Calculated properties

formula  space group  case  method  remark  εs  experimental value
HgGaAlS3Se  #1  (010) in-plane biaxial strain of -2%  DFT (r2SCAN)  -  10.9  -
ordered Cd0.25Zn0.75Se0.25Te0.75  #160  at 4 GPa  DFT (PBEsol)  doubtful  10.6  -
CsRb3AuBr3  #38  -  DFT (r2SCAN)  -  5.2  -
RbKAlF5  #47  +4.5% [010]/[100] shear strain  DFT (r2SCAN)  -  5.2  -
Lu2Se3  #15  -  DFT (r2SCAN)  -  17.0  -
Na2SiN2  #12  -  GAM  doubtful  9.1  -
Y2ZnGeO6  #146  -  r2SCAN+D3(BJ)-ATM  -  18.2  -
MgCd2HgS4  Pm  +2.4% uniaxial strain along [001]  DFT (PBEsol)  doubtful  10.6  -
BeZn3S4  #215  +0.8% uniaxial deformation along [001]  DFT (LDA)  -  8.5  -
Ba2ZnTeO6  #225  -  DFT (r2SCAN)  -  18.3  -
Ca2PbSnO6  #14  -  DFT (r2SCAN)  -  22.8  -
BaLa2SnO6  #146  +1.5% uniaxial deformation along [0001]  DFT (PBEsol)  -  19.3  -
rhombohedral perovskite KNbO3  -  (11-20) in-plane biaxial strain of +2%  DFT (r2SCAN)  -  25.5  unstrained KNbO3 (perovskite, Amm2): static permittivity 700 (298 K)
BeTe  #136  +2% uniaxial deformation along [110]  DFT (PBEsol)  -  8.3  -
MgAgAs-type TiPtGe  -  +3% equibiaxial strain in (110), other strain components zero  DFT (PBEsol)  -  26.3  -
Sr2Ca2SbBiO  I4mm  -  DFT (r2SCAN)  doubtful: two programs disagree under PBEsol  18.7  -